Computed values

GaAl3Sb3As in Pmm2 | HSE06 hybrid DFT | volume: 27.6 Å³ per atom
Ge2BiSbTe5 in Cm | r2SCAN meta-GGA | volume: 32.9 Å³ per atom